Calculated properties

Within r2SCAN+rVV10, a free-standing (101) film of 2 cation layers cut from tetragonal (P42/nmc) HfO2 (indexed on a 3.6 × 3.6 × 5.2 Å cell, bare) (remark: not checked against measurements) is found to have a mean bond length in cation plane 1 from each surface, averaged over both sides of 2.164 Å.

Within r2SCAN+rVV10, a free-standing (011) film of 8 cation layers cut from monoclinic (P21/c) ZrO2 (with 2 H2O taken up on each face per 38 Å² cell) (remark: not checked against measurements) is found to have a mean bond length in cation plane 1 from each surface, averaged over both sides of 2.108 Å, a mean bond length in cation plane 2 from each surface, averaged over both sides of 2.135 Å, a mean bond length in cation plane 3 from each surface, averaged over both sides of 2.141 Å and a mean bond length in cation plane 4 from each surface, averaged over both sides of 2.140 Å.